First-principles data

We ran r2SCAN on orthorhombic MoLaLi3N4 (I222) and found that its pure quadrupole resonance frequency of ⁷Li is 0.162 MHz and its lithium-7 quadrupolar coupling is 0.305 MHz. When α-LiNH2 (I-4) is calculated with r2SCAN, the pure quadrupole resonance frequency of ⁷Li is 0.068 MHz and the lithium-7 quadrupolar coupling is 0.136 MHz. When orthorhombic MgLiN (Pnma) is calculated with r2SCAN, the pure quadrupole resonance frequency of ⁷Li is 0.082 MHz and the lithium-7 quadrupolar coupling is 0.163 MHz. We ran r2SCAN on orthorhombic AuLi3O2 (Fmmm) and found that its pure quadrupole resonance frequency of ⁷Li is 0.309 MHz and its lithium-7 quadrupolar coupling is 0.613 MHz. We ran r2SCAN on triclinic Li2BF5 (P-1) and found that its pure quadrupole resonance frequency of ⁷Li is 0.221 MHz and its lithium-7 quadrupolar coupling is 0.441 MHz. When LiBa4N2F3 (C2/m) is calculated with r2SCAN, the pure quadrupole resonance frequency of ⁷Li is 0.356 MHz and the lithium-7 quadrupolar coupling is 0.712 MHz. We ran r2SCAN on rhombohedral Mg3Li2Si2 (R3m) and found that its pure quadrupole resonance frequency of ⁷Li is 0.039 MHz and its lithium-7 quadrupolar coupling is 0.079 MHz. When monoclinic MoBa2Li2O6 (C2/m) is calculated with r2SCAN, the pure quadrupole resonance frequency of ⁷Li is 0.242 MHz and the lithium-7 quadrupolar coupling is 0.484 MHz. We ran r2SCAN on orthorhombic Ca2LiNF2 (Immm) and found that its pure quadrupole resonance frequency of ⁷Li is 0.336 MHz and its lithium-7 quadrupolar coupling is 0.671 MHz.